| crystal | symmetry | case | theory | result |
|---|---|---|---|---|
| Pd<sub>2</sub>AuSi<sub>4</sub> | R-3m | Mössbauer signal from 197Au nuclei | r2SCAN meta-GGA | quadrupole splitting (QS) at the Au site -1.58 mm/s; principal EFG component V<sub>zz</sub> at the Au site -14.9 ×10²¹ V/m²; η<sub>Q</sub>(Au) 0.00 |
| La9Rh4Ir2 | P-3c1 | 193Ir Mössbauer spectrum | r2SCAN meta-GGA | quadrupole splitting (QS) at the Ir site -1.95 mm/s; principal EFG component V<sub>zz</sub> at the Ir site -12.7 ×10²¹ V/m²; η<sub>Q</sub>(Ir) 0.00 |